crystal  symmetry  method  result
PbSr2  Cmce  HSE06 with spin-orbit coupling  HSE06 band gap including spin–orbit coupling 0.00 eV; E_inv (HSE06, negative for inverted bands) -0.29 eV; HSE06 topologically non-trivial gap 0.00 eV
HgSe  P-3m1  HSE06 with spin-orbit coupling  HSE06 band gap including spin–orbit coupling 0.06 eV; E_inv (HSE06, negative for inverted bands) 0.17 eV; HSE06 topologically non-trivial gap 0.00 eV
ZnGeAs2  Pbam  HSE06 with spin-orbit coupling  HSE06 band gap including spin–orbit coupling 0.29 eV; E_inv (HSE06, negative for inverted bands) 0.29 eV
InBiSe2  R-3m  HSE06 with spin-orbit coupling  HSE06 band gap including spin–orbit coupling 0.13 eV; E_inv (HSE06, negative for inverted bands) 0.64 eV; HSE06 topologically non-trivial gap 0.00 eV